Calculated properties

We ran r²SCAN on an O atom (neighbours In at 2.05 Å (which has 5 O), In at 2.07 Å (5 O), In at 2.14 Å (4 O); 2.44 Å from the defect) at an O vacancy (charge 0; the missing O was bonded to 4 In; nearest metals In at 1.6 Å, In at 2.0 Å, In at 2.2 Å, In at 2.6 Å and Ga at 3.7 Å) in non-crystalline In–Ga–Zn oxide with [In]:[Ga]:[Zn] = 4:1:1 (remark: not checked against measurements; a learned potential made the glass; it may ionize in a larger cell; with the core hole its sign may differ) and found that its initial-state O 1s binding energy relative to the average for oxygen in the defect-free film is -0.01 eV and its initial-state O 1s core-level binding energy shift relative to the same atom in the defect-free structure is 0.63 eV.
When the reaction CH3N(CH)CH2* → CH3N(CH)CH* + H* on Mo(110) is calculated with harmonic transition-state theory on r²SCAN+rVV10//rev-vdW-DF2 (remark: the same calculation in rev-vdW-DF2 missed its lab check on barriers), the log10 of the forward rate constant in s⁻¹ at 200 °C is 8.9, the log10 of the forward rate constant in s⁻¹ at 300 °C is 9.7, the log10 of the forward rate constant in s⁻¹ at 400 °C is 10.2 and the lg(k_rev/s⁻¹) at 300 °C, site-normalised, unit coverages is 5.2.
We ran r²SCAN+rVV10//rev-vdW-DF2 on the reaction H2* → 2 H* on Ni-terminated δ-Ni2Si(100) (axes b < a < c) (remark: not checked against measurements) and found that its reaction energy at infinite separation of the adsorbed species is 0.05 eV.
We ran r²SCAN on O vacancy with 2 added H atoms near the amorphous Al₂O₃/amorphous InGa₃Zn₂O₈ interface (2.6 Å into the a-InGa₃Zn₂O₈ from interface 1) (remark: one site in one model; includes a wider rearrangement of the stack; a lower structure may be missing; not checked against measurements) and found that its energy released on binding 2 free H atoms at constant charge +2 is 5.68 eV and its total binding energy with respect to 2 isolated H atoms (positive = stable), Fermi level at the a-InGa₃Zn₂O₈ conduction band edge is 5.68 eV.
When H2 adsorbed on methylated amorphous SiO2 (a model of SiOCH), with 2.8 Si-CH3 and 1.4 OH per nm², carrying the product of O-H* + Ru(dmbd)(CO)3 → O-Ru(CO)3(dmbd·H)* (lateral cell area: 1.45 nm²) is calculated with ωB97M-V//r²SCAN+rVV10 (remark: not checked against measurements; one patch of a glass that a learned potential made; the slab may have a lower form), the E_ads of the molecule (negative = bound) is -0.08 eV.
When an adsorbed O adatom on a free-standing single puckered layer of SnS is calculated with HSE06 (remark: not checked against measurements), the defect formation energy in the neutral charge state, with the chemical potential set by O₂ gas is -0.98 eV.
When an N atom (bonded to 1 H at 1.02 Å, 1 Al at 1.92 Å and 2 Ga at 1.94 to 1.97 Å; 3.5 Å from the defect's centre; 0.8 Å into the Al0.25Ga0.75N from the interface at the N face (000-1) of Al0.25Ga0.75N) at an N vacancy (charge +3; 2.3 Å into the amorphous Si3N4 from the interface at the N face (000-1) of Al0.25Ga0.75N) in a stack of Si3N4 on the polar faces of Al0.25Ga0.75N is calculated with PBEsol ΔSCF on HSE06 geometries (remark: atoms' shifts narrowly missed their lab check; one small model of the interface; includes a wider rearrangement of the stack), the N 1s binding energy shift referenced to the average in the interior of defect-free Al₀.₂₅Ga₀.₇₅N is 1.59 eV, the initial-state contribution to the N 1s core-level shift relative to the mean line position inside defect-free Al₀.₂₅Ga₀.₇₅N is 1.00 eV and the ΔEB(N 1s), final-state component, referred to the average line inside the Al₀.₂₅Ga₀.₇₅N in the defect-free structure is 0.59 eV.
We ran r²SCAN+rVV10 on SrHfO₃ perovskite containing 1 strontium vacancy and 1 oxygen vacancy per 8 formula units (lowest in energy of the configurations tested, no applied stress, space group Pm) (remark: not checked against measurements) and found that its O contribution to the valence band maximum is 0.96, its fractional contribution of hafnium to the conduction band edge is 0.66, its fractional contribution of oxygen to the conduction band edge is 0.24 and its fractional contribution of strontium to the conduction band edge is 0.10.
We ran HSE06 on Ni-doped tetragonal (P42/nmc) ZrO₂ with Ni on 6.25% of cation sites and compensating vacancies on 3.12% of O sites (zero pressure, one Zr₃₀Ni₂O₆₂ SQS) (remark: not checked against measurements; the tetragonal cell is distorted, and is tetragonal only on average) and found that its calculated energy gap (counting any defect levels) is 4.87 eV.
When the aqueous cleavage of the Si-N bond of Si(NHSiH3)(NH2)2-NHSiH3 (a cluster model of silicon nitride) by acid hydrolysis with H3O⁺ (3 further explicit waters, etchant at 1 mol/L, associative path) is calculated with ωB97M-V/SMD//B3LYP-D4 (remark: this method missed its lab check; the change with temperature is unreliable; probably overstates the barrier, as another protonated group would leave first; ωB97M-V's Si-N barriers are far below those from measured etch rates), the Gibbs free energy barrier at 80 °C (largest rise from the reactants or any preceding minimum) is 68.8 kJ/mol, the log10 of the Eyring rate constant per bond (s⁻¹) at 80 °C and 1 M etchant is 2.7, the Gibbs free energy barrier at 160 °C (largest rise from the reactants or any preceding minimum) is 71.8 kJ/mol and the log10 of the Eyring rate constant per bond (s⁻¹) at 160 °C and 1 M etchant is 4.3.
We ran RPBE on a regular In-O bond near the interface of a-Al₂O₃ deposited on bixbyite In₂O₃(001) (0.3 Å into the amorphous Al2O3 from interface 1, total charge 0, reaction: In-O + H2 → In-H + H-O) (remark: one path at one site in one model; the bonds that change differ from those named; the products have a lower arrangement; not checked against measurements) and found that its reverse barrier is 0.66 eV and its total-energy change from initial to final state is -0.47 eV.
We ran harmonic transition-state theory on RPBE//rev-vdW-DF2 on the reaction AlI4* → AlI3* + I* on Al-terminated Al3Ta(110) (remark: a bond is so stretched that an adsorbate may be little more than its pieces) and found that its log10 of the forward rate constant in s⁻¹ at 200 °C is 12.0, its log10 of the forward rate constant in s⁻¹ at 300 °C is 12.0 and its log10 of the forward rate constant in s⁻¹ at 400 °C is 12.0.
When the reaction [C2H3O2]* + Mo(C6H6)2 → [C2H3O2]Mo(C6H6)* + C6H6 at a full inhibitor layer of acetic acid (bound by AcOH → C2H3O2* + ½ H2; 5.6 per nm²), less one molecule per cell, on bare TiN(100) surface (supercell area 1.78 nm², p_gas = 10 Pa) is calculated with transition-state theory on r²SCAN+rVV10 (remark: not checked against measurements; its electronic state is in doubt; with estimated vibrations), the Arrhenius desorption energy E_des of the gaseous product, T = 250 °C is 0.33 eV, the log10 of the prefactor of desorption of the gaseous product in s⁻¹ at 250 °C is 15.9 and the base-10 logarithm of the product desorption rate constant in s⁻¹ at 250 °C is 12.7.
When a 4-atom titanium nucleus on the clean MgO(100) surface (unreacted with the surface) is calculated with r²SCAN+rVV10 (remark: this method missed its lab check), the energy of the heaped or upright form less the flat-lying form is 0.75 eV.
We ran B2GP-PLYP-D3(BJ)//ωB97X-D3(BJ) on the gas-phase dissociative ionization e⁻ + AlOF2 → AlF2 + O⁺ + 2 e⁻ (remark: not checked against measurements) and found that its minimum energy thermochemically required for the reaction at 0 K is 18.14 eV.
We ran r²SCAN+rVV10//rev-vdW-DF2 on dissociation of adsorbed cyclo[C(CHC)CH(O)CCHCHCH] into cyclo[C(CHC)CCHCHCCH(O)]* and H* on Ru(101̄5) (remark: the same calculation in rev-vdW-DF2 missed its lab check) and found that its barrier height from the adsorbed reactant to the transition state is 0.76 eV.